DFT results

Sc2Rh3Zn (P-3m1) / r2SCAN, from the Fermi surface / average plasma frequency 4.56 eV
Pr3TiSb5 (P63/mcm) / r2SCAN+rVV10, from the Fermi surface / average plasma frequency 3.26 eV
NaZrSe2 (R-3m) / r2SCAN+rVV10, from the Fermi surface / average plasma frequency 3.75 eV
YZnSn (P6_3/mmc) / r2SCAN, from the Fermi surface / average plasma frequency 2.21 eV
La3Ir2C2Br2 (Immm) / r2SCAN+rVV10, from the Fermi surface / average plasma frequency 4.12 eV
TiNiSi-type MnCoGe / r2SCAN, from the Fermi surface / average plasma frequency 2.83 eV
BaLaPd2P2 (P21) / r2SCAN, from the Fermi surface / average plasma frequency 2.17 eV
NdRh3B2 (P6/mmm) / r2SCAN+rVV10, from the Fermi surface / average plasma frequency 4.92 eV
Y4Ru2Te3 (C2/m) / r2SCAN, from the Fermi surface / average plasma frequency 2.85 eV
Y2Ni2Al (Immm) / r2SCAN, from the Fermi surface / average plasma frequency 3.84 eV
MnRhGe (Pnma) / r2SCAN, from the Fermi surface / average plasma frequency 3.08 eV
Y2Cu2Al (Cmmm) / r2SCAN, from the Fermi surface / average plasma frequency 4.21 eV
manganese antimony nitride (P-4m2) / r2SCAN, from the Fermi surface / average plasma frequency 2.16 eV
Re2C (P6_3/mmc) / r2SCAN+rVV10, from the Fermi surface / average plasma frequency 6.29 eV
Ir3Zn2Ge (P-3m1) / r2SCAN, from the Fermi surface / average plasma frequency 5.61 eV
Zr3Mo2Al3B (P6_3/mcm) / r2SCAN, from the Fermi surface / average plasma frequency 2.87 eV